Computed values

InGa3N4 in P63mc, gap: G0W0, wavelength: 589, thickness: 500; r2SCAN with spin-orbit coupling, by independent particles and with the shift to G0W0's gap, where absorption reaches 1 per μm; photon energy at which absorption reaches 1 per μm with spin-orbit coupling 2.49 eV